r2SCAN+rVV10 with HSE06 band edges predicts that cubic CdTe (110) with a tetragonal BAsO4 (100) overlayer has a valence offset (film less substrate) of -6.02 eV and a conduction offset (film less substrate) of -0.567 eV.

r2SCAN+rVV10 with HSE06 band edges gives cubic MnS (100) with a t-ZrO2 (001) overlayer a valence offset (film less substrate) of -3.07 eV and a conduction offset (film less substrate) of -0.193 eV.